Calculated properties

reaction HI* → H* + I* on Ru(0001) precovered with 1.3 dmbd per nm², 1.59 nm² cell, dmbd: 2,3-dimethylbutadiene by RPBE//rev-vdW-DF2 (remark: the clean surface's value is doubtful; the clean surface's cell may differ in width) → transition-state energy relative to that on the clean surface, both referenced to the gas phase 0.41 eV
the reaction Ni(tmeda)Cl2* → Ni(CH3N(CH2)CH2CH2N(CH3)CH3)Cl2* + H* on Ni/Si-terminated NiSi(111) precovered with 2.6 H per nm², 1.54 nm² cell, tmeda: tetramethylethylenediamine by RPBE//rev-vdW-DF2 (remark: only an estimate, as no saddle converged; may be bound too weakly, as this method favours another spin; it binds differently on the clean surface) → transition-state energy relative to that on the clean surface, both referenced to the gas phase 0.94 eV